Cr$_2$(PO$_4$)I in P2$_1$/c | r2SCAN+U | distance between the nearest phosphorus and oxygen atoms: 1.49 Å | distance between the nearest chromium and oxygen atoms: 1.96 Å | distance between the nearest chromium and iodine atoms: 2.85 Å